Calculated properties

Task: estimate the r2SCAN shifted to the HSE06 gap result for KLi2Sc3S6 (C2/m).
Answer: index of refraction at 589 nm for light polarized 34° from the c-axis 2.35, refractive index n along [010] at λ = 589 nm 2.56 and n(589 nm) at 51° from the a axis 2.56

Q: What does r2SCAN+U shifted to the HSE06 gap give for monoclinic LaMo2O6 (P21)?
A: The refractive index n along [010] at λ = 589 nm is 2.65, the n(589 nm) at 13° from the a axis is 2.16 and the index of refraction at 589 nm for light polarized 14° from the c-axis is 2.71.

Q: What does r2SCAN shifted to the HSE06 gap+SOC give for trigonal NaSrBiCl6 (P-31c)?
A: The refractive index at 589 nm (E ⊥ c) is 1.94 and the RI at 589 nm (along c) is 1.90.

Task: estimate the r2SCAN shifted to the HSE06 gap result for AgSiP (R3m).
Answer: refractive index at 589 nm (E ⊥ c) 4.13 and RI at 589 nm (along c) 3.79

Task: estimate the r2SCAN+rVV10 shifted to the HSE06 gap result for Cs2K2TiO4 (I-42m).
Answer: refractive index at 589 nm (E ⊥ c) 1.66 and RI at 589 nm (along c) 1.70

Task: estimate the r2SCAN+U shifted to the HSE06 gap result for orthorhombic FrTiVF6 (Imma).
Answer: real part of the refractive index for E ∥ a at 589 nm 1.81, refractive index n along [010] at λ = 589 nm 1.76 and RI at 589 nm (along c) 1.96

Q: What does r2SCAN shifted to the HSE06 gap give for monoclinic Na2Sr3NpO6 (C2/m)?
A: The refractive index n along [010] at λ = 589 nm is 1.82, the n(589 nm) at 3° from the a axis is 1.83 and the 589 nm index of refraction with vibration direction nearly normal to (001) is 1.87.

Task: estimate the r2SCAN+U shifted to the HSE06 gap result for orthorhombic Mn2O3F (Amm2).
Answer: real part of the refractive index for E ∥ a at 589 nm 2.84, refractive index n along [010] at λ = 589 nm 2.68 and RI at 589 nm (along c) 3.30

Q: What does r2SCAN shifted to the HSE06 gap give for monoclinic CsInP2O7 (cesium indium pyrophosphate) (P21/c)?
A: The index of refraction at 589 nm for light polarized 33° from the c-axis is 1.61, the refractive index n along [010] at λ = 589 nm is 1.62 and the n(589 nm) at 48° from the a axis is 1.63.

Q: What does r2SCAN shifted to the HSE06 gap give for Cs2Ti6O13 (C2/m)?
A: The refractive index n along [010] at λ = 589 nm is 2.17, the n(589 nm) for E ⊥ bc is 2.17 and the RI at 589 nm (along c) is 2.26.

Q: What does r2SCAN+rVV10 shifted to the HSE06 gap give for triclinic C8H9BrF3NO (P1)?
A: The 589 nm index of refraction with vibration direction nearly normal to (001) is 1.60, the n(589 nm) at 6° from the a axis is 1.66 and the principal refractive index at 589 nm (21° from b) is 1.74.

Task: estimate the r2SCAN+rVV10 shifted to the HSE06 gap result for C6H6AgN3O4 (P21/c).
Answer: refractive index n along [010] at λ = 589 nm 1.63, index of refraction at 589 nm for light polarized 14° from the c-axis 1.73 and n(589 nm) at 18° from the a axis 1.81